r²SCAN run on Ti2TaAl3 intermetallic (space group Cmmm, no. 65), (010) surface, 5.9 Å film finished: DOS within ~0.2 eV of EF = 0.924 states/eV per atom
PBEsol run on indium rhenium oxide In6ReO12 (space group R-3, no. 148), neutral oxygen vacancy defect (4-fold site), 38-atom cell, from the pure elements finished: energy of formation = 3.24 eV
PBEsol run on BaGaSbF (space group P4/nmm) finished: DOS within ~0.4 eV of EF = 0.185 states/eV per atom
HSE06 run on Hg3SSe2 (space group Cc), (010) surface, 19.3 Å film finished: ionisation energy = 5.78 eV
MACE-MPA-0 (machine-learned potential) run on hcp Ni (space group P63/mmc), (11-20) surface, 6.1 Å film finished: surface energy = 2.97 J m⁻² [lab value: Ni (Fm-3m): mean surface energy 1.81 J/m² (solid-vapor, at the melting point)]
optPBE-vdW run on (101)-oriented Cs2TeCl4I2 surface (space group I4/mmm, no. 139), 12.5 Å film (remark: doubtful: it includes the strain energy of another functional's geometry) finished: surface energy = 0.15 J m⁻²
HSE06 run on Ag2SbS3 (space group Imm2), (010) surface, 11.8 Å film (remark: doubtful: the cell's symmetry or starting geometry may have kept it from a lower structure) finished: theoretical bandgap = 0.00 eV
HSEsol run on (010)-oriented HgAg2SiS3Te surface (space group Cm, no. 8), 11.9 Å film finished: theoretical bandgap = 1.84 eV
r²SCAN run on W5Al6 (space group Cmmm) finished: DOS within ~0.4 eV of EF = 0.506 states/eV per atom
MS-PBEl run on MoNiCu2 (space group P4mm) (remark: doubtful: it includes the strain energy of another functional's geometry) finished: ΔEf = 0.07 eV per atom
AM05 run on WAl5 intermetallic (space group C2/c, no. 15) finished: DOS within ~0.4 eV of EF = 0.267 states/eV per atom
AM05 run on Mo3Cu intermetallic (space group Pm-3n, no. 223) finished: DOS within ~0.4 eV of EF = 0.843 states/eV per atom, arithmetic mean of the Voigt and Reuss shear moduli = 107.2 GPa, aggregate Young's modulus Y (VRH) = 282.8 GPa, elastic tensor component C11 = 490.8 GPa, elastic tensor component C12 = 146.0 GPa, elastic tensor component C44 = 77.18 GPa
HISS run on Y4Rh3Pd intermetallic (space group P4/mmm, no. 123), neutral palladium vacancy defect, 32-atom cell finished: DOS within ~0.4 eV of EF = 0.422 states/eV per atom
sX-LDA run on Al2InP2Sb (space group I-4m2, no. 119) finished: theoretical bandgap = 1.16 eV
HSE06+D3 run on diphosphorus trisulfide (P2S3) (space group Pmn21, no. 31), isolated sheet, 1 layer finished: cleavage energy Ecl = 0.14 J m⁻²
BEEF-vdW run on (101)-oriented Rb2TeBr4I2 surface (space group I4/m, no. 87), 6.4 Å film finished: conduction band minimum below the vacuum level = 4.03 eV
HSE06 run on HgTl2SnI4 (space group C2/m), (010) surface, 11.6 Å film finished: mean nearest-neighbour distance = 3.238 Å, film thickness (nucleus to nucleus) = 9.508 Å, minimum nearest-neighbour distance = 2.959 Å
r²SCAN run on CoAlF6 (space group R-3), Si substituting for Al, 1 in 4 finished: cell parameter a = 4.894 Å, length of lattice vector c = 12.93 Å, ⟨d⟩ from the doped site to its 6 NNs = 1.694 Å, volume change per atom = -0.945 %
r²SCAN run on CoPt2Ni3 (space group P3m1) finished: DOS within ~0.2 eV of EF = 0.915 states/eV per atom, spin polarization near the Fermi level = -64.98 %, arithmetic mean of the Voigt and Reuss shear moduli = 95.00 GPa, aggregate Young's modulus Y (VRH) = 248.8 GPa, elastic tensor component C11 = 399.8 GPa, elastic tensor component C12 = 155.8 GPa
r²SCAN run on Pb2HfSnO6 (space group R3) finished: cell parameter a = 5.796 Å, length of lattice vector c = 14.27 Å
rVV10 run on GeSb4Se7 (space group P-3m1) finished: theoretical HOMO-LUMO energy gap ΔEHL = 0.050 eV
PBEsol run on Si (space group Ia-3), (110) surface, 4.7 Å film, hydrogen-capped finished: film thickness t between the outermost non-hydrogen atom centers = 4.577 Å, shortest distance between non-H atoms = 2.320 Å
PBEsol run on NbW2Mo8 intermetallic (space group C2/m, no. 12) finished: DOS within ~0.4 eV of EF = 0.567 states/eV per atom
PBEsol run on hafnium niobium nitride Hf5NbN6 (space group P-6m2, no. 187) finished: DOS within ~0.4 eV of EF = 0.265 states/eV per atom